| Crystal | Space group | Method | Magnetization M [μB/atom] |
|---|---|---|---|
| rhombohedral sodium platinum selenide NaPt2Se3 | R-3m | r2SCAN+rVV10 | 0.00 |